Computed values

wurtzite gallium(III) nitride, manganese–hydrogen complex (Mn_Ga–H_i), charge +1, spin 2, about Cs symmetry, nucleus: Ga with 4 N at 1.93 to 1.95 Å, 3.32 Å from the atom with the most spin, mean of 2 alike by DD-PBE0 on HSE06 geometries (remark: the isotropic part lacks core polarization) → isotropic hf interaction constant a of ⁶⁹Ga 18.6 MHz, ⁶⁹Ga anisotropic hyperfine parameter b (A∥ = a + 2b) 1.29 MHz
β-gallia, lithium–titanium complex (Li_Ga–Ti_Ga), charge +1, spin 1, on the Ga site with 4 O at a mean 1.84 Å and the Ga site with 6 O at a mean 2.00 Å, about C1 symmetry, nucleus: Ga with 4 O at 1.82 to 1.89 Å, 4.73 Å from the atom with the most spin by HSE06 (remark: the isotropic part lacks core polarization) → isotropic hf interaction constant a of ⁶⁹Ga -39.1 MHz, ⁶⁹Ga anisotropic hyperfine parameter b (A∥ = a + 2b) 0.73 MHz